{"compound": "orthorhombic Zr3AlSe", "space_group": "Cmcm", "system": "on the lattice of Zr3AlS", "method": "OFR2", "average DOS within approximately ±0.2 eV of the Fermi level [states/eV per atom]": 0.758}
{"compound": "orthorhombic ZrTaTi6", "space_group": "Amm2", "method": "DFT (r2SCAN)", "average DOS within approximately ±0.2 eV of the Fermi level [states/eV per atom]": 1.001, "Hill shear modulus [GPa]": 35.80, "Young's modulus (Voigt–Reuss–Hill average) [GPa]": 97.79, "isotropic Poisson ratio (VRH)": 0.366, "polycrystalline longitudinal elastic wave velocity v_l [km s⁻¹]": 5.130, "transverse wave speed c_T in a polycrystalline solid [km s⁻¹]": 2.361}
{"compound": "Cr2Rh3", "space_group": "I4/mmm", "system": "+6.75% shear strain between [110] and [001]", "method": "TPSS", "average DOS within approximately ±0.2 eV of the Fermi level [states/eV per atom]": 0.996}
{"compound": "tetragonal Rh2Pd2SbAs", "space_group": "P4mm", "system": "+2% uniaxial strain along [110]", "method": "DFT-PBEsol", "average DOS within approximately ±0.2 eV of the Fermi level [states/eV per atom]": 0.159, "E_strained − E_unstrained [meV atom⁻¹]": 3.581, "uniaxial stress σ (positive in tension) [GPa]": 3.425}
{"compound": "tetragonal Zr4NbC4", "space_group": "I4/m", "method": "WC", "average DOS within approximately ±0.2 eV of the Fermi level [states/eV per atom]": 0.474}
{"compound": "AlB2-type BaGa2", "method": "PBEsol+SOC", "average DOS within approximately ±0.2 eV of the Fermi level [states/eV per atom]": 0.678}
{"compound": "trigonal Ti6O", "space_group": "P-31m", "system": "+2% uniaxial strain along [0001], other dimensions held", "method": "MGGAC", "average DOS within approximately ±0.2 eV of the Fermi level [states/eV per atom]": 0.659}
{"compound": "rhombohedral TiVN2", "space_group": "R-3m", "system": "+2.4% uniaxial strain along [11-20]", "method": "MS-PBEl", "average DOS within approximately ±0.2 eV of the Fermi level [states/eV per atom]": 0.532, "mean Fermi speed [10⁵ m/s]": 4.591}
{"compound": "rhombohedral Rh4Fe", "space_group": "R-3m", "system": "at 4 GPa", "method": "DFT-PBEsol", "average DOS within approximately ±0.2 eV of the Fermi level [states/eV per atom]": 1.268, "spin polarisation in the vicinity of the Fermi level [%]": -3.47, "largest local magnetic moment (spin contribution) [μ_B]": 2.504}
{"compound": "Nb7Ge", "space_group": "I4/mmm", "system": "+3% uniaxial strain along [110], other dimensions held", "method": "DFT-PBEsol", "average DOS within approximately ±0.2 eV of the Fermi level [states/eV per atom]": 1.133, "E_strained − E_unstrained [meV atom⁻¹]": 10.46, "uniaxial stress σ (positive in tension) [GPa]": 6.674}
{"compound": "hexagonal FeTe", "space_group": "P6_3/mmc", "method": "DFT (r2SCAN)", "average DOS within approximately ±0.2 eV of the Fermi level [states/eV per atom]": 0.852, "mean Fermi speed [10⁵ m/s]": 3.580, "spin polarisation in the vicinity of the Fermi level [%]": -42.62, "largest local magnetic moment (spin contribution) [μ_B]": 2.846, "lab value": "FeTe (P4/nmm): ordered moment 2.3 μB (for Fe, approximate)"}
{"compound": "Ti2Co3Ir", "space_group": "R-3m", "system": "+1.12% shear strain between [11-20] and [0001]", "method": "DFT (LDA)", "average DOS within approximately ±0.2 eV of the Fermi level [states/eV per atom]": 1.412}